Simulation summary

[rev-vdW-DF2] MoS4Ti (Cm, #8): calculated E_gap = 0.0 eV
[HSE] AgLa5Zn4, (110) slab, about 8 Å thick: calculated E_gap = 0.0 eV